First-principles data

Formula  Space group  System  Theory  Remark  Highest spin moment of any atom [μ_B]
LaCo2B  No. 180  -  PBE  -  0.000
AgCrF5  No. 14  -  PBE+U  -  2.830
ZrVN2  No. 123  -  HSE06  -  1.641
K2Ni2Ta4O13  C2/m  -  r2SCAN  -  1.690
ZnFeCr4S8  F-43m  -  PBEsol  not the ground state  3.051
TiHf2NbO8  No. 47  -  PBEsol  -  0.277
Mg2GdYNi8  R3m  -  PBE+U  -  6.920
In2MnSnTe4  No. 121  -1.6% biaxial strain in the (001) plane  PBE  -  3.954